DFT results

When Cs3LuSb2O6 (P-3m1) is calculated with DFT (r2SCAN), the abs(C_Q) for Sb is 378 MHz, the position of the highest-frequency peak in the antimony NQR spectrum is 113 MHz, the EFG tensor eigenvalue V_zz for O is 8.74 ×10²¹ V/m², the η_Q(O) is 0.02, the abs(C_Q) for O is 5.41 MHz and the position of the highest-frequency peak in the oxygen NQR spectrum is 1.62 MHz. When Ba4Bi3MnO12 (barium bismuth manganese oxide) (Im-3m) is calculated with DFT (r2SCAN), the abs(C_Q) for Bi is 124 MHz, the position of the highest-frequency peak in the bismuth NQR spectrum is 20.6 MHz and the EFG tensor eigenvalue V_zz for Mn is 0.00 ×10²¹ V/m². We ran r2SCAN+U+rVV10 on InVF2 (indium vanadium fluoride) (R-3m) and found that its abs(C_Q) for V is 1.61 MHz, its position of the highest-frequency peak in the vanadium NQR spectrum is 0.343 MHz, its EFG tensor eigenvalue V_zz for F is -3.54 ×10²¹ V/m² and its η_Q(F) is 0.09. When MnCu3 intermetallic (Pm-3m) is calculated with DFT (r2SCAN), the abs(C_Q) for Cu is 5.96 MHz and the position of the highest-frequency peak in the copper NQR spectrum is 2.98 MHz.